Relaxed structures from a DFT study of the reaction C4H7O* + H2 → butanal + H* at a full inhibitor layer of butanal (bound by butanal → C4H7O* + ½ H2; 6.1 per nm²) on bare Co(0001)

They can include metastable forms and reference structures, such as a clean host or a free molecule. Learned potentials proposed many of the starting structures, and made any amorphous part.

A slab (C36Co112H65O9, net moment 198.1 μB), relaxed in r2SCAN+rVV10 with the first 56 atoms held:
222
Lattice="13.0347 0 0 -6.5174 11.2884 0 0 0 27.5" pbc="T T F"
Co 3.724 0.537 6
Co 10.242 0.537 6
Co -0.466 1.344 6
Co 6.052 1.344 6
Co 1.862 2.15 6
Co 8.38 2.15 6
Co 4.19 2.957 6
Co 10.707 2.957 6
Co 0 3.763 6
Co 6.517 3.763 6
Co 2.328 4.569 6
Co 8.845 4.569 6
Co -1.862 5.375 6
Co 4.655 5.375 6
Co 0.465 6.182 6
Co 6.983 6.182 6
Co -3.724 6.988 6
Co 2.793 6.988 6
Co -1.397 7.794 6
Co 5.121 7.794 6
Co 0.931 8.601 6
Co 7.448 8.601 6
Co -3.259 9.407 6
Co 3.259 9.407 6
Co -0.931 10.213 6
Co 5.586 10.213 6
Co -5.121 11.02 6
Co 1.397 11.02 6
Co 5.121 0.269 8.001
Co 11.638 0.269 8.001
Co 0.931 1.075 8.001
Co 7.448 1.075 8.001
Co 3.259 1.881 8.001
Co 9.776 1.881 8.001
Co -0.931 2.688 8.001
Co 5.586 2.688 8.001
Co 1.397 3.494 8.001
Co 7.914 3.494 8.001
Co 3.724 4.3 8.001
Co 10.242 4.3 8.001
Co -0.465 5.107 8.001
Co 6.052 5.107 8.001
Co 1.862 5.913 8.001
Co 8.38 5.913 8.001
Co -2.328 6.719 8.001
Co 4.19 6.719 8.001
Co 0 7.526 8.001
Co 6.517 7.526 8.001
Co -4.19 8.332 8.001
Co 2.328 8.332 8.001
Co -1.862 9.138 8.001
Co 4.655 9.138 8.001
Co 0.466 9.945 8.001
Co 6.983 9.945 8.001
Co -3.724 10.751 8.001
Co 2.793 10.751 8.001
Co 10.262 0.529 10.012
Co -0.464 1.348 10.048
Co 6.043 1.344 10.029
Co 8.381 2.148 10.013
Co 10.72 2.978 10.031
Co 0.012 3.77 10.048
Co 4.658 5.363 10.035
Co -1.403 7.791 10.019
Co 5.577 10.208 10.013
Co -5.105 11.015 10.032
Co 3.722 0.537 10.08
Co 1.879 2.168 10.051
Co 4.199 2.958 10.077
Co 6.511 3.76 10.059
Co 2.336 4.601 10.115
Co 8.865 4.582 10.05
Co -1.846 5.392 10.077
Co 0.483 6.208 10.104
Co 6.996 6.171 10.062
Co -3.713 7.009 10.122
Co 2.803 6.987 10.077
Co 5.144 7.792 10.067
Co 0.948 8.62 10.055
Co 7.464 8.606 10.101
Co -3.25 9.402 10.071
Co 3.268 9.404 10.081
Co -0.91 10.211 10.07
Co 1.399 11.027 10.058
Co 0.925 1.057 11.915
Co 9.773 1.885 11.88
Co 7.923 3.473 11.909
Co 5.09 0.242 12.033
Co 11.662 0.247 11.98
Co 7.438 1.082 11.989
Co -0.945 2.671 12.026
Co 5.607 2.653 12.028
Co 1.375 3.478 12.01
Co -0.443 5.068 12.019
Co 6.047 5.064 12.034
Co 8.387 5.881 12.03
Co 4.267 6.642 12.009
Co 6.546 7.467 12.042
Co -0.047 7.583 12.008
Co 2.307 8.354 12.03
Co -1.835 9.102 12.002
Co 6.938 9.979 11.983
Co -3.755 10.749 12.028
Co 2.818 10.781 11.953
Co 3.275 1.855 12.065
Co 3.708 4.233 12.077
Co 10.304 4.262 12.055
Co -2.315 6.668 12.087
Co 4.654 9.06 12.066
Co 0.474 9.966 12.052
Co 1.845 5.896 12.158
Co -4.214 8.295 12.151
H 3.259 11.267 13.486
C 2.79 3.596 13.635
C -3.212 6.033 13.629
O 3.082 7.147 13.642
C 3.815 8.247 13.574
H 2.898 10.542 13.593
C -2.311 10.923 13.601
O 2.135 2.45 13.673
O 9.222 4.857 13.685
C 0.219 6.964 13.731
C 7.276 9.429 13.705
O -2.818 9.709 13.689
C 7.476 0.533 13.773
C -1.14 2.032 13.771
C 6.062 4.423 13.791
O 0.434 5.697 13.829
O 7.468 8.158 13.832
O 11.666 0.809 13.984
O 5.83 3.205 14.009
O 0.642 10.631 14.032
H 8.62 2.174 14.523
H 4.958 1.254 14.748
H 6.93 6.145 14.698
H -5.094 11.167 14.698
H -0.417 3.785 14.751
H -2.639 7.7 14.827
H 0.83 8.691 14.764
H 4.535 9.868 14.77
C 4.344 0.367 14.911
C 7.962 1.392 14.923
H 3.478 5.183 14.879
C 3.986 8.935 14.91
C -1.023 2.909 14.992
C 2.867 4.286 14.971
C 6.328 5.287 14.998
C -3.137 6.739 14.957
C 0.304 7.765 14.999
C -5.651 10.259 14.957
H 3.342 0.75 15.152
H 10.996 3.292 15.166
H 1.847 4.642 15.161
H 8.864 6.97 15.237
H -0.715 8.103 15.224
H 2.971 9.21 15.234
H 6.377 10.638 15.17
H 7.076 1.935 15.269
H 5.35 5.701 15.267
H 9.545 0.185 15.749
H -1.484 5.609 15.744
H 5.646 7.826 15.687
H -0.697 10.369 15.789
H 4.302 3 15.93
H 7.91 4.172 15.91
H 1.935 6.74 15.924
H -4.071 9.178 15.909
H 0.489 1.772 15.991
C 4.647 8.118 16.014
C 8.62 0.661 16.089
C 3.322 3.427 16.148
C -2.477 5.927 16.069
C -1.635 10.838 16.088
C -0.493 2.191 16.229
C 6.939 4.579 16.201
H 9.98 5.014 16.242
C 0.941 7.092 16.209
H 4.08 7.197 16.18
C -5.05 9.576 16.178
H 2.63 2.589 16.273
H -2.33 10.031 16.331
H 1.443 11.149 16.436
H 11.893 1.343 16.469
H 6.316 3.729 16.491
H 0.374 6.206 16.504
H 7.375 8.716 16.465
H 9.582 2.429 16.898
H 2.183 0.127 17.077
H 5.829 1.223 17.092
H 7.675 6.412 17.093
H 1.626 8.944 17.098
H 5.237 9.872 17.138
C 8.94 1.611 17.236
H 0.249 3.987 17.185
H -1.851 7.675 17.183
C 5.118 0.422 17.315
H 4.079 5.082 17.325
C 4.731 8.918 17.307
C -0.384 3.128 17.423
C 3.386 4.244 17.431
C 7.1 5.529 17.38
C -2.377 6.733 17.356
C 1.055 8.057 17.382
C -4.923 10.537 17.353
H 8.032 2.058 17.649
H 4.196 0.893 17.663
H -1.364 3.514 17.715
H 2.408 4.659 17.69
H 6.131 5.877 17.746
H -3.365 6.982 17.748
H 0.075 8.401 17.719
H 3.739 9.139 17.703
H -5.9 10.895 17.686
H 9.461 1.095 18.046
H -1.835 6.186 18.131
H 5.288 8.378 18.075
H -0.99 11.126 18.142
H 7.62 5.049 18.214
H 1.558 7.593 18.233
H -4.431 10.062 18.205
H 0.051 2.623 18.289
H 3.728 3.637 18.273

A slab (C36Co112H65O9, net moment 197.2 μB), relaxed in r2SCAN+rVV10 with the first 56 atoms held:
222
Lattice="13.0347 0 0 -6.5174 11.2884 0 0 0 27.5" pbc="T T F"
Co 3.724 0.537 6
Co 10.242 0.537 6
Co -0.466 1.344 6
Co 6.052 1.344 6
Co 1.862 2.15 6
Co 8.38 2.15 6
Co 4.19 2.957 6
Co 10.707 2.957 6
Co 0 3.763 6
Co 6.517 3.763 6
Co 2.328 4.569 6
Co 8.845 4.569 6
Co -1.862 5.375 6
Co 4.655 5.375 6
Co 0.465 6.182 6
Co 6.983 6.182 6
Co -3.724 6.988 6
Co 2.793 6.988 6
Co -1.397 7.794 6
Co 5.121 7.794 6
Co 0.931 8.601 6
Co 7.448 8.601 6
Co -3.259 9.407 6
Co 3.259 9.407 6
Co -0.931 10.213 6
Co 5.586 10.213 6
Co -5.121 11.02 6
Co 1.397 11.02 6
Co 5.121 0.269 8.001
Co 11.638 0.269 8.001
Co 0.931 1.075 8.001
Co 7.448 1.075 8.001
Co 3.259 1.881 8.001
Co 9.776 1.881 8.001
Co -0.931 2.688 8.001
Co 5.586 2.688 8.001
Co 1.397 3.494 8.001
Co 7.914 3.494 8.001
Co 3.724 4.3 8.001
Co 10.242 4.3 8.001
Co -0.465 5.107 8.001
Co 6.052 5.107 8.001
Co 1.862 5.913 8.001
Co 8.38 5.913 8.001
Co -2.328 6.719 8.001
Co 4.19 6.719 8.001
Co 0 7.526 8.001
Co 6.517 7.526 8.001
Co -4.19 8.332 8.001
Co 2.328 8.332 8.001
Co -1.862 9.138 8.001
Co 4.655 9.138 8.001
Co 0.466 9.945 8.001
Co 6.983 9.945 8.001
Co -3.724 10.751 8.001
Co 2.793 10.751 8.001
Co 10.265 0.537 10.02
Co 6.046 1.345 10.035
Co 8.381 2.145 10.016
Co 10.712 2.98 10.04
Co 4.658 5.372 10.039
Co 2.808 6.98 10.019
Co -1.395 7.794 10.048
Co 5.581 10.211 10.018
Co -5.102 11.019 10.042
Co 3.725 0.542 10.083
Co -0.462 1.358 10.057
Co 1.875 2.166 10.058
Co 4.2 2.962 10.088
Co 0 3.78 10.059
Co 6.506 3.758 10.058
Co 2.336 4.568 10.066
Co 8.857 4.585 10.055
Co -1.857 5.387 10.087
Co 0.446 6.2 10.055
Co 6.986 6.176 10.067
Co -3.721 7.012 10.116
Co 5.137 7.799 10.089
Co 0.936 8.621 10.057
Co 7.464 8.614 10.108
Co -3.244 9.403 10.074
Co 3.286 9.412 10.055
Co -0.909 10.219 10.08
Co 1.404 11.02 10.062
Co 0.926 1.067 11.93
Co 9.766 1.884 11.894
Co 7.911 3.472 11.905
Co 1.852 5.939 11.918
Co 2.353 8.331 11.915
Co 5.096 0.239 12.044
Co 11.667 0.26 11.984
Co 7.441 1.073 11.995
Co -0.955 2.684 12.04
Co 5.599 2.656 12.036
Co 1.365 3.504 12.023
Co 6.04 5.057 12.032
Co 8.386 5.883 12.032
Co 4.202 6.661 11.986
Co 0.032 7.537 12.044
Co 6.545 7.471 12.037
Co -1.797 9.083 12.023
Co 6.949 9.988 11.996
Co -3.739 10.749 12.026
Co 2.827 10.766 11.954
Co 3.277 1.861 12.065
Co 3.672 4.26 12.083
Co 10.279 4.268 12.072
Co -0.455 5.094 12.05
Co -2.323 6.682 12.066
Co 4.674 9.1 12.111
Co 0.484 9.95 12.066
Co -4.204 8.301 12.155
H 2.994 10.402 13.536
H 3.213 11.203 13.491
C 2.721 3.586 13.617
C -2.277 10.874 13.607
O 2.13 2.406 13.673
O 9.251 4.93 13.725
C -3.121 6.06 13.664
C 0.375 6.835 13.746
C 7.322 9.437 13.712
O -2.827 9.681 13.689
C 7.5 0.515 13.773
C -1.168 2.04 13.786
C 6.034 4.433 13.806
C 4.306 8.351 13.806
O 4.126 7.107 13.937
O 7.469 8.163 13.854
O 11.669 0.806 13.97
O 5.784 3.216 14.014
O -0.013 5.652 13.99
O 0.688 10.608 14.036
H 8.574 2.212 14.506
H 1.165 8.61 14.639
H -4.98 11.182 14.644
H 7.005 6.082 14.745
H 5.039 1.186 14.754
H -0.473 3.766 14.826
H 3.423 5.185 14.84
C 4.416 0.306 14.921
C 7.957 1.402 14.915
C 2.773 4.315 14.933
H 2.081 7.129 14.915
H -2.228 7.568 14.881
C 1.067 7.553 14.882
C -5.557 10.298 14.939
C -1.082 2.886 15.028
C 6.309 5.287 15.018
C -2.967 6.771 14.986
H 4.695 10.096 15.003
H 1.756 4.707 15.082
H -3.931 7.276 15.131
C 4.216 9.124 15.105
H 3.425 0.705 15.18
H 10.934 3.27 15.188
H 5.368 5.807 15.229
H 6.488 10.711 15.157
H 7.05 1.903 15.272
H 3.148 9.332 15.256
H 9.615 0.291 15.717
H -0.632 10.277 15.767
H 4.131 2.991 15.946
H -3.977 9.233 15.904
H 0.398 1.706 16.022
H 7.75 4.06 16.017
C 8.666 0.702 16.071
C 3.166 3.465 16.14
H -1.706 5.408 16.067
H 5.75 7.998 16.099
C -1.557 10.761 16.084
H 9.616 5.074 16.221
C -2.681 5.88 16.193
C 0.395 7.378 16.237
H -0.596 7.83 16.183
C -4.952 9.64 16.173
C -0.578 2.14 16.259
H 2.437 2.661 16.273
C 6.795 4.535 16.25
C 4.74 8.354 16.312
H -2.258 9.965 16.338
H 0.246 6.314 16.44
H 1.542 11.145 16.407
H 11.793 1.3 16.486
H 6.1 3.727 16.499
H 4.132 7.457 16.459
H 7.475 8.789 16.485
H 9.521 2.514 16.903
H 2.29 0.209 17.028
H 5.942 1.134 17.075
C 8.934 1.652 17.231
H 0.187 3.913 17.238
H 7.558 6.339 17.163
H 1.343 9.085 17.177
C 5.226 0.342 17.308
H 3.979 5.118 17.276
C -4.81 10.623 17.327
C 3.246 4.317 17.398
C 6.953 5.473 17.437
C 1.181 8.02 17.367
H 5.298 10.133 17.414
C -0.456 3.058 17.466
C -2.721 6.652 17.508
H 2.161 7.551 17.485
H 2.284 4.786 17.623
H -3.675 7.163 17.644
H -1.941 7.413 17.558
C 4.726 9.215 17.566
H 4.314 0.825 17.667
H 8.003 2.035 17.658
H -5.782 10.985 17.668
H -1.43 3.452 17.766
H 5.986 5.85 17.779
H 3.707 9.506 17.832
H 9.492 1.156 18.027
H -0.879 11.041 18.13
H -4.305 10.164 18.179
H -0.025 2.537 18.324
H 3.542 3.725 18.268
H 7.439 4.981 18.282
H 0.653 7.929 18.319
H -2.58 5.981 18.359
H 5.16 8.689 18.42

A slab (C36Co112H63O9, net moment 197.9 μB), relaxed in r2SCAN+rVV10 with the first 56 atoms held:
220
Lattice="13.0347 0 0 -6.5174 11.2884 0 0 0 27.5" pbc="T T F"
Co 3.724 0.537 6
Co 10.242 0.537 6
Co -0.466 1.344 6
Co 6.052 1.344 6
Co 1.862 2.15 6
Co 8.38 2.15 6
Co 4.19 2.957 6
Co 10.707 2.957 6
Co 0 3.763 6
Co 6.517 3.763 6
Co 2.328 4.569 6
Co 8.845 4.569 6
Co -1.862 5.375 6
Co 4.655 5.375 6
Co 0.465 6.182 6
Co 6.983 6.182 6
Co -3.724 6.988 6
Co 2.793 6.988 6
Co -1.397 7.794 6
Co 5.121 7.794 6
Co 0.931 8.601 6
Co 7.448 8.601 6
Co -3.259 9.407 6
Co 3.259 9.407 6
Co -0.931 10.213 6
Co 5.586 10.213 6
Co -5.121 11.02 6
Co 1.397 11.02 6
Co 5.121 0.269 8.001
Co 11.638 0.269 8.001
Co 0.931 1.075 8.001
Co 7.448 1.075 8.001
Co 3.259 1.881 8.001
Co 9.776 1.881 8.001
Co -0.931 2.688 8.001
Co 5.586 2.688 8.001
Co 1.397 3.494 8.001
Co 7.914 3.494 8.001
Co 3.724 4.3 8.001
Co 10.242 4.3 8.001
Co -0.465 5.107 8.001
Co 6.052 5.107 8.001
Co 1.862 5.913 8.001
Co 8.38 5.913 8.001
Co -2.328 6.719 8.001
Co 4.19 6.719 8.001
Co 0 7.526 8.001
Co 6.517 7.526 8.001
Co -4.19 8.332 8.001
Co 2.328 8.332 8.001
Co -1.862 9.138 8.001
Co 4.655 9.138 8.001
Co 0.466 9.945 8.001
Co 6.983 9.945 8.001
Co -3.724 10.751 8.001
Co 2.793 10.751 8.001
Co 10.252 0.521 10.038
Co 6.038 1.338 10.02
Co 1.883 2.163 10.048
Co 8.389 2.165 10.03
Co 4.658 5.366 10.027
Co -1.394 7.792 10.012
Co -3.242 9.391 10.04
Co 5.582 10.212 10.008
Co -5.102 11.019 10.018
Co 3.735 0.541 10.066
Co -0.467 1.335 10.055
Co 4.203 2.965 10.08
Co 10.721 2.961 10.051
Co 0.017 3.755 10.057
Co 6.52 3.767 10.069
Co 2.342 4.594 10.121
Co 8.868 4.581 10.058
Co -1.836 5.383 10.077
Co 0.487 6.194 10.098
Co 6.997 6.183 10.067
Co -3.705 6.998 10.094
Co 2.805 6.985 10.065
Co 5.142 7.796 10.061
Co 0.945 8.609 10.06
Co 7.453 8.599 10.07
Co 3.269 9.418 10.085
Co -0.915 10.209 10.08
Co 1.401 11.022 10.078
Co 0.934 1.066 11.912
Co 7.456 1.11 11.949
Co 9.779 1.856 11.927
Co -3.724 10.735 11.932
Co 11.635 0.22 12.01
Co -0.927 2.644 12.036
Co 5.636 2.647 12.023
Co 1.409 3.469 12.023
Co 7.921 3.493 11.96
Co 10.341 4.245 12.049
Co -0.424 5.056 12.03
Co 6.038 5.097 12.025
Co 8.385 5.913 12.016
Co 4.27 6.664 12.008
Co -0.047 7.561 11.994
Co -4.211 8.335 12.031
Co 2.327 8.331 11.987
Co -1.876 9.102 12.005
Co 4.671 9.097 12.036
Co 6.972 9.983 11.952
Co 5.132 0.241 12.063
Co 3.329 1.835 12.053
Co 3.737 4.242 12.082
Co -2.323 6.667 12.072
Co 6.545 7.496 12.057
Co 0.485 9.933 12.056
Co 2.793 10.75 12.072
Co 1.855 5.89 12.155
C 8.202 0.56 13.584
C 2.852 3.579 13.628
O 9.153 4.772 13.641
C -3.186 5.896 13.578
C 3.903 8.34 13.564
C 7.557 9.43 13.622
O 2.216 2.422 13.677
C 0.287 6.982 13.72
O 3.138 7.272 13.657
C -1.005 1.968 13.775
C 6.202 4.448 13.767
O 0.5 5.712 13.828
O 7.574 8.145 13.788
O 1.553 10.566 13.788
C -1.729 10.84 13.771
O 6.158 3.195 13.945
O 11.77 0.752 13.99
O -2.072 9.639 13.968
H 9.256 2.219 14.414
H -4.605 11.142 14.533
H -0.178 3.7 14.705
H 6.956 6.192 14.715
H -2.516 7.555 14.728
H 0.919 8.722 14.724
H 4.729 9.958 14.671
H 5.568 1.275 14.762
C 8.586 1.42 14.764
H 3.481 5.215 14.839
C -5.223 10.286 14.836
C -3.03 6.608 14.895
C 4.149 9.056 14.865
C 4.956 0.407 15.002
H 7.667 1.962 15.031
C -0.782 2.837 14.987
C 2.939 4.276 14.96
C 6.404 5.294 14.997
C 0.399 7.795 14.979
H -6.195 10.743 15.072
H 3.953 0.807 15.209
H -1.776 3.242 15.224
H 1.908 4.557 15.212
H 8.987 6.867 15.211
H -0.617 8.13 15.222
H 3.157 9.386 15.199
H 5.404 5.652 15.27
H 5.791 7.894 15.614
H 10.127 0.283 15.728
H -1.346 5.508 15.654
H 4.518 3.085 15.807
H -3.666 9.175 15.8
H 0.785 1.72 15.916
H 8.036 4.225 15.871
H 2.048 6.763 15.865
C 9.166 0.726 15.991
C -2.339 5.809 15.996
C 4.815 8.234 15.965
H -0.055 10.51 15.954
C 3.527 3.44 16.095
C -4.64 9.592 16.061
C -0.192 2.122 16.196
H 2.905 2.553 16.248
C 7.058 4.598 16.185
H 10.135 4.888 16.185
C 1.066 7.125 16.175
H 4.218 7.341 16.175
C -1.019 10.952 16.219
H 7.758 8.75 16.345
H 1.991 11.195 16.292
H 12.216 1.266 16.465
H 6.472 3.724 16.478
H 0.497 6.246 16.487
H -1.681 10.12 16.473
H 9.991 2.532 16.87
H 2.641 0.122 16.968
H 1.8 8.967 17.048
H 5.548 9.974 17.025
H 0.546 3.941 17.112
H 7.754 6.447 17.078
H -1.707 7.565 17.098
H 6.297 1.444 17.158
C 9.348 1.695 17.153
H 4.214 5.145 17.243
C 4.982 9.062 17.233
C -4.496 10.551 17.237
C -2.227 6.621 17.279
C 1.221 8.089 17.344
C 5.662 0.592 17.413
C -0.047 3.064 17.383
C 3.613 4.244 17.385
C 7.211 5.544 17.368
H 8.394 2.114 17.48
H 4.015 9.363 17.642
H -5.465 10.938 17.56
H 4.699 0.991 17.743
H -1.021 3.423 17.726
H 2.624 4.563 17.723
H -3.211 6.864 17.684
H 0.255 8.446 17.706
H 6.239 5.862 17.752
H 9.81 1.2 18.011
H -1.67 6.079 18.047
H 5.518 8.506 18.006
H -4.027 10.06 18.093
H 0.446 2.575 18.226
H 4.073 3.663 18.187
H 7.757 5.074 18.189
H 1.74 7.616 18.182
H 6.121 0.078 18.261

A slab (C36Co112H63O9, net moment 197.9 μB), relaxed in r2SCAN+rVV10 with the first 56 atoms held:
220
Lattice="13.0347 0 0 -6.5174 11.2884 0 0 0 27.5" pbc="T T F"
Co 3.724 0.537 6
Co 10.242 0.537 6
Co -0.466 1.344 6
Co 6.052 1.344 6
Co 1.862 2.15 6
Co 8.38 2.15 6
Co 4.19 2.957 6
Co 10.707 2.957 6
Co 0 3.763 6
Co 6.517 3.763 6
Co 2.328 4.569 6
Co 8.845 4.569 6
Co -1.862 5.375 6
Co 4.655 5.375 6
Co 0.465 6.182 6
Co 6.983 6.182 6
Co -3.724 6.988 6
Co 2.793 6.988 6
Co -1.397 7.794 6
Co 5.121 7.794 6
Co 0.931 8.601 6
Co 7.448 8.601 6
Co -3.259 9.407 6
Co 3.259 9.407 6
Co -0.931 10.213 6
Co 5.586 10.213 6
Co -5.121 11.02 6
Co 1.397 11.02 6
Co 5.121 0.269 8.001
Co 11.638 0.269 8.001
Co 0.931 1.075 8.001
Co 7.448 1.075 8.001
Co 3.259 1.881 8.001
Co 9.776 1.881 8.001
Co -0.931 2.688 8.001
Co 5.586 2.688 8.001
Co 1.397 3.494 8.001
Co 7.914 3.494 8.001
Co 3.724 4.3 8.001
Co 10.242 4.3 8.001
Co -0.465 5.107 8.001
Co 6.052 5.107 8.001
Co 1.862 5.913 8.001
Co 8.38 5.913 8.001
Co -2.328 6.719 8.001
Co 4.19 6.719 8.001
Co 0 7.526 8.001
Co 6.517 7.526 8.001
Co -4.19 8.332 8.001
Co 2.328 8.332 8.001
Co -1.862 9.138 8.001
Co 4.655 9.138 8.001
Co 0.466 9.945 8.001
Co 6.983 9.945 8.001
Co -3.724 10.751 8.001
Co 2.793 10.751 8.001
Co 10.25 0.522 10.038
Co 6.035 1.339 10.02
Co 1.881 2.163 10.049
Co 8.388 2.163 10.027
Co 4.656 5.367 10.028
Co -1.397 7.793 10.012
Co -3.244 9.392 10.04
Co 5.579 10.213 10.008
Co -5.104 11.02 10.019
Co 3.733 0.542 10.066
Co -0.47 1.335 10.056
Co 4.2 2.966 10.081
Co 10.718 2.962 10.05
Co 0.015 3.756 10.058
Co 6.516 3.766 10.067
Co 2.34 4.595 10.122
Co 8.867 4.582 10.056
Co -1.838 5.384 10.078
Co 0.485 6.195 10.098
Co 6.995 6.183 10.068
Co -3.707 6.998 10.095
Co 2.803 6.986 10.065
Co 5.14 7.797 10.061
Co 0.943 8.61 10.06
Co 7.451 8.6 10.07
Co 3.267 9.419 10.086
Co -0.917 10.21 10.08
Co 1.399 11.023 10.078
Co 0.93 1.067 11.912
Co 7.451 1.113 11.947
Co 9.775 1.858 11.926
Co 7.918 3.495 11.947
Co -3.727 10.735 11.933
Co 11.63 0.221 12.01
Co -0.932 2.646 12.035
Co 5.632 2.65 12.026
Co 1.404 3.469 12.024
Co -0.428 5.057 12.03
Co 6.036 5.096 12.026
Co 8.382 5.911 12.018
Co 4.267 6.665 12.008
Co -0.05 7.564 11.993
Co -4.216 8.334 12.031
Co 2.323 8.332 11.988
Co -1.879 9.104 12.005
Co 4.668 9.097 12.038
Co 6.967 9.984 11.952
Co 5.128 0.243 12.062
Co 3.325 1.837 12.053
Co 3.732 4.243 12.083
Co 10.336 4.248 12.051
Co -2.325 6.669 12.075
Co 6.542 7.495 12.056
Co 0.481 9.934 12.055
Co 2.787 10.751 12.072
Co 1.851 5.891 12.155
C 8.19 0.568 13.584
C 2.84 3.584 13.629
O 9.154 4.777 13.646
C -3.192 5.906 13.584
C 3.888 8.345 13.564
C 7.541 9.433 13.625
O 2.211 2.423 13.676
C 0.275 6.986 13.721
O 3.132 7.269 13.657
C -1.023 1.974 13.775
C 6.18 4.452 13.771
O 0.49 5.717 13.83
O 7.562 8.149 13.791
O 1.547 10.574 13.789
C -1.746 10.846 13.769
O 11.754 0.758 13.991
O 6.125 3.202 13.957
O -2.088 9.644 13.966
H 9.236 2.231 14.415
H -4.629 11.147 14.538
H -0.204 3.71 14.706
H 6.933 6.201 14.713
H -2.536 7.568 14.739
H 0.898 8.73 14.725
H 4.699 9.971 14.672
H 5.539 1.284 14.763
C 8.566 1.432 14.765
H 3.462 5.221 14.843
C -5.247 10.291 14.84
C -3.048 6.619 14.901
C 4.123 9.065 14.865
C 4.929 0.414 15
H 7.645 1.972 15.025
C -0.808 2.846 14.986
C 2.919 4.282 14.961
C 6.379 5.306 14.997
C 0.379 7.802 14.979
H 6.814 10.745 15.071
H 3.923 0.811 15.202
H -1.803 3.25 15.218
H 1.887 4.564 15.205
H 8.967 6.875 15.211
H -0.639 8.134 15.217
H 3.128 9.391 15.194
H 5.379 5.667 15.264
H 5.766 7.91 15.623
H 10.104 0.296 15.737
H -1.368 5.518 15.667
H 4.489 3.089 15.821
H -3.691 9.183 15.809
H 0.755 1.729 15.922
H 8.007 4.239 15.883
H 2.027 6.774 15.874
C 9.142 0.741 15.995
C -2.362 5.82 16.006
C 4.788 8.25 15.97
H -0.083 10.521 15.959
C 3.498 3.448 16.102
C -4.666 9.6 16.067
C -0.222 2.133 16.199
C 7.028 4.615 16.191
H 10.11 4.9 16.193
C 1.043 7.135 16.179
H 4.193 7.356 16.18
C -1.049 10.963 16.22
H 2.872 2.564 16.255
H 7.732 8.757 16.35
H 1.965 11.21 16.297
H 12.184 1.279 16.468
H 6.438 3.743 16.486
H 0.473 6.256 16.491
H -1.71 10.13 16.474
H 9.962 2.55 16.872
H 2.609 0.133 16.972
H 5.513 9.996 17.025
H 0.517 3.953 17.113
H 7.723 6.467 17.078
H -1.733 7.576 17.109
H 1.77 8.981 17.05
H 6.263 1.458 17.157
C 9.319 1.713 17.155
H 4.185 5.155 17.246
C 4.949 9.083 17.235
C -4.526 10.56 17.241
C -2.253 6.632 17.289
C 1.192 8.102 17.346
C 5.628 0.606 17.413
C -0.079 3.077 17.384
C 3.579 4.257 17.389
C 7.176 5.567 17.37
H 8.364 2.132 17.478
H 3.98 9.382 17.64
H -5.497 10.945 17.562
H 4.664 1.004 17.738
H -1.053 3.438 17.725
H 2.59 4.582 17.719
H 6.203 5.888 17.748
H -3.239 6.875 17.691
H 0.223 8.457 17.704
H 9.778 1.222 18.016
H 5.485 8.531 18.011
H -1.7 6.09 18.059
H -4.058 10.073 18.099
H 0.412 2.589 18.229
H 4.032 3.678 18.197
H 7.718 5.1 18.196
H 1.708 7.632 18.187
H 6.085 0.093 18.263
